DFT results

We ran r²SCAN + SOC on C11H13NO3S (space group P-1) and found that its spin-orbit-induced spin splitting in the valence band is 0.00 meV, its α (VB spin splitting) is 0.00 eV Å, its spin splitting ΔCB is 0.00 meV and its k-linear conduction-band spin-splitting coefficient is 0.00 eV Å.
When MgCu2K3Cl9 (space group P-3m1) is calculated with r²SCAN, the shortest Cu–Cl distance is 2.40 Å, the shortest Mg–Cl distance is 2.48 Å and the shortest K–Cl distance is 3.43 Å.
We ran r²SCAN+rVV10 on C2H8Cl2MnN4O2 (space group Iba2) and found that its elastic constant C11 is 36.2 GPa, its elastic constant C12 is 27.2 GPa, its elastic constant C13 is 8.8 GPa, its elastic constant C22 is 49.9 GPa, its elastic constant C23 is 8.2 GPa and its elastic constant C33 is 31.9 GPa.
We ran r²SCAN+rVV10 on BiSnPt2Ba (space group P2_1/m) and found that its electric field gradient Vzz at Ba is 3.36 ×10²¹ V/m², its barium electric field gradient (EFG) asymmetry parameter is 0.44, its Ba quadrupolar coupling magnitude is 19.2 MHz, its highest nuclear quadrupole resonance frequency of barium is 9.90 MHz, its electric field gradient Vzz at Sn is -8.39 ×10²¹ V/m² and its tin electric field gradient (EFG) asymmetry parameter is 0.58.